DFT results

Q: What does LDA give for MgNiIn (#107) (remark: doubtful: it includes the strain energy of another functional's geometry)?
A: The heat of formation is -0.2 eV/atom.

Q: What does HSE06 give for CrZrAs2 (#164)?
A: The electronic DOS in a window of about ±0.4 eV centered on the Fermi energy is 0.346 states/eV per atom, the highest Γ-point phonon frequency of the simulation cell is 268.7 cm^-1 and the highest spin magnetic moment among all atomic sites is 3.360 Bohr magnetons.

Task: estimate the PBEsol result for CaLiZrIn (#216).
Answer: elastic constant C44 44.84 GPa, Hill-averaged Poisson ratio 0.248, longitudinal sound speed in the polycrystalline material 4.605 km/s, polycrystalline shear wave velocity 2.664 km/s and elastic Debye temperature θ_D 308.8 K

Q: What does PBEsol give for YScCu2 (#225)?
A: The lowest zone-center optical phonon frequency (negative if imaginary) is 75.74 cm^-1.

Task: estimate the HSE06 result for BaMgSiSn2 (#119) (cell parameters taken from BaMgGaSn2).
Answer: computed energy gap 0.0 eV

Q: What does HSE06 give for Sr2Fe2OSe2F2 (#139) (12 GPa)?
A: The highest spin magnetic moment among all atomic sites is 3.458 Bohr magnetons.

Q: What does r²SCAN give for ordered Na1.5Li0.5SnO3 (#1)?
A: The highest Γ-point phonon frequency of the simulation cell is 693.6 cm^-1.

Q: What does WC give for Hf2Ti2Al3 (#191)?
A: The volume is 17 A^3/atom.

Q: What does rVV10 give for In2GaAl3Se3S3 (#157)?
A: The heat of formation is -0.7 eV/atom.

Task: estimate the EV93 result for Cs2Ag2HfSe4 (#21).
Answer: hole eff. mass (directional harmonic avg.) 0.878 m0

Task: estimate the PBEsol result for SnGe5Si2 (R3m).
Answer: computed energy gap 0.0 eV

Task: estimate the evGW@r2SCAN result for CsCl-type BaTe.
Answer: computed direct gap E_g,dir 2.388 eV